First-principles data

LAK predicts that filled Re3B-type V3PN (at the r2SCAN equilibrium geometry, lattice constants ordered a < c < b) has a specific Sharvin conductance, (111) plane of 0.684 ×10¹⁵ S/m². HSE06 gives Ru3Sn7 (Im-3m) (r2SCAN-relaxed structure) a specific Sharvin conductance, (001) plane of 0.291 ×10¹⁵ S/m², a specific Sharvin conductance, (110) plane of 0.287 ×10¹⁵ S/m² and a specific Sharvin conductance, (111) plane of 0.291 ×10¹⁵ S/m².